(001)-oriented polar orthorhombic Hf0.5Zr0.5O2 (space group Pca2_1) between short-circuited (110)-oriented molybdenum electrodes, 8 cation planes thick, ordered alloy, bcc Mo strained to fit the film, abrupt single-domain model, polarization counted from cubic fluorite, with Zr in place of all the outermost cations at its top interface, polarized away from the top interface by r2SCAN+rVV10 (remark: not checked against measurements) => internal electric field along the film normal (positive along the polarization) -1.7 MV/cm